DFT results

Na2TaNbO6 (Fm-3m)
functional: LDA
remark: doubtful: it includes the strain energy of another functional's geometry
heat of formation: -2.88 eV/atom

monoclinic MoPdGe₂ (P2₁, #4)
functional: PBE
remark: doubtful: it includes the strain energy of another functional's geometry
heat of formation: -0.21 eV/atom

cubic TiNbRh₄ (F4̄3m, #216)
functional: MACE-MPA-0 (machine-learned potential)
heat of formation: -0.30 eV/atom

rhombohedral Ta₅Al₂C₃ (R3̄m, #166)
functional: PBE
heat of formation: -0.59 eV/atom

hexagonal Ni₃Ge₂ (P6̄m2, #187)
functional: PET-OMat-S (machine-learned potential)
heat of formation: -0.26 eV/atom

cubic Ga₄N (P4̄3m, #215)
functional: MACE-MPA-0 (machine-learned potential)
heat of formation: 0.08 eV/atom

orthorhombic Ta₃NbC₄ (Cmmm, #65)
functional: PBEsol
remark: doubtful: it includes the strain energy of another functional's geometry
heat of formation: -0.68 eV/atom

trigonal InGa₃Al₂N₆ (P3m1, #156)
functional: BLYP
remark: doubtful: it includes the strain energy of another functional's geometry
heat of formation: -0.59 eV/atom

tetragonal Pb₂HfTaO₆ (P4/mmm, #123)
functional: PBEsol
heat of formation: -2.38 eV/atom

monoclinic HgGaSeTe (C2, #5)
functional: MACE-MPA-0 (machine-learned potential)
remark: doubtful: it relaxed to a cell whose proportions differ from the given one's by over 8%
heat of formation: -0.22 eV/atom

NbSSe (R3m)
functional: PBE+D3(BJ)
heat of formation: -1.03 eV/atom

Ni4Ge3Si3 (P-6m2)
functional: LDA
remark: doubtful: it includes the strain energy of another functional's geometry
heat of formation: -0.35 eV/atom

trigonal TaMo₃N₄ (P3̄m1, #164)
functional: PBE
heat of formation: -0.54 eV/atom

orthorhombic PdNiGeSi (Pmm2, #25)
functional: SevenNet-l3i5 (machine-learned potential)
remark: doubtful: it relaxed to a cell whose proportions differ from the given one's by over 8%
heat of formation: -0.31 eV/atom

orthorhombic CsLiGe₂ (Imm2, #44)
functional: PBE
remark: doubtful: it includes the strain energy of another functional's geometry
heat of formation: 0.09 eV/atom

KLaRu2Se6 (P4/mmm)
functional: vdW-DF-cx
remark: doubtful: it includes the strain energy of another functional's geometry
heat of formation: -0.61 eV/atom

PbCaTi2O6 (I-42m)
functional: MACE-MPA-0 (machine-learned potential)
heat of formation: -2.85 eV/atom

tetragonal La₂PbSnO₆ (P4/mmm, #123)
functional: r2SCAN
heat of formation: -2.07 eV/atom

PdCoGe2 (Pmn21)
functional: LDA
remark: doubtful: it includes the strain energy of another functional's geometry
heat of formation: -0.36 eV/atom

CaSnO3 (Amm2)
functional: MACE-MPA-0+D3(BJ) (machine-learned potential)
heat of formation: -2.38 eV/atom

1T-TaSe2 (P-3m1)
functional: rev-vdW-DF2
remark: doubtful: it includes the strain energy of another functional's geometry
heat of formation: -0.79 eV/atom

orthorhombic CSi₃O₈ (Cmmm, #65)
functional: PBEsol
heat of formation: -1.98 eV/atom

tetragonal TaWCu₆ (P4/mmm, #123)
functional: PBEsol
heat of formation: 0.33 eV/atom

trigonal RuCoNiSi₆ (P3m1, #156)
functional: optB86b-vdW
remark: doubtful: it includes the strain energy of another functional's geometry
heat of formation: -0.35 eV/atom